otherwise H-terminated Si(110), gain peak (mostly the symmetric Si-H stretch of SiH3 bonded to Ge) in the infrared difference spectrum (after less before, reacting groups only, field normal to the surface, 20 cm-1 line width) of the step Si2H6(g) → SiH3* + SiH3* (at two bonded surface atoms (bare Ge and bare Ge)), cell area 1.3 nm² by r2SCAN+rVV10 (remark: not checked against measurements; this method's intensities are noisy on Si and Ge, and weak ones by twofold or more; the product may have lower forms) -> IR intensity gained per cell (single-line equivalent at equal height) 44 km/mol
amorphous SiO2 surface carrying 4.1 × 10¹⁴ OH/cm², gain peak (mostly the antisymmetric Si-O stretch of O bonded to two Si) in the infrared difference spectrum (after less before, reacting groups only, field normal to the surface, 20 cm-1 line width) of the step O-H* + SiMe3Cl → O-SiMe2Cl* + CH4, cell area 1.5 nm² by r2SCAN+rVV10 (remark: not checked against measurements; one small patch, and a learned potential made the glass; the product may have lower forms) -> IR intensity gained per cell (single-line equivalent at equal height) 220 km/mol
(0001)-oriented β-Si3N4 with 6.0 NH2 and 6.0 NH surface species per nm², gain peak (mostly the N-H stretch of hydrogen-bonded NH bonded to two Si) in the infrared difference spectrum (after less before, reacting groups only, field normal to the surface, 20 cm-1 line width) of the step N-H* + SiMe3Cl → N-SiMe3* + HCl, cell area 1.5 nm² by r2SCAN+rVV10 (remark: not checked against measurements; the product may have lower forms) -> IR intensity gained per cell (single-line equivalent at equal height) 57 km/mol